DFT results

Zr₆TiVN₂ (zirconium titanium vanadium nitride) (space group #8) / DFT (r2SCAN) / mean nearest-neighbour (NN) distance of titanium for a coordination number of 2 2.059 Å / mean nearest-neighbour (NN) distance of vanadium for a coordination number of 2 1.979 Å